{"compound": "one adsorbed Cu atom at a step along the close-packed direction of Cu(100) with an alternating Cu–Ag edge", "method": "transition-state theory on RPBE with r²SCAN+rVV10's prefactor", "remark": "the same calculation in r2SCAN+rVV10 missed its lab check on barriers; the adatom is metastable, as it's lower once it enters or rearranges the surface; the added element's arrangement is assumed", "edge-diffusion jump rate per path along the base of the step at 25 °C [s⁻¹]": 520000, "edge-diffusion jump rate per path along the base of the step at 100 °C [s⁻¹]": 1.2e+07, "edge-diffusion jump rate per path along the base of the step at 250 °C [s⁻¹]": 4.5e+08, "edge-diffusion jump rate per path along the base of the step at 400 °C [s⁻¹]": 3.3e+09}
{"compound": "a single Mo adatom at a close-packed step, with Co in every second site of its edge, of Mo(110)", "method": "transition-state theory on RPBE with PBEsol's prefactor", "remark": "the same calculation in r2SCAN+rVV10 missed its lab check on barriers; the added element's arrangement is assumed", "edge-diffusion jump rate per path along the base of the step at 25 °C [s⁻¹]": 27, "edge-diffusion jump rate per path along the base of the step at 100 °C [s⁻¹]": 4500, "edge-diffusion jump rate per path along the base of the step at 250 °C [s⁻¹]": 1.6e+06, "edge-diffusion jump rate per path along the base of the step at 400 °C [s⁻¹]": 4e+07}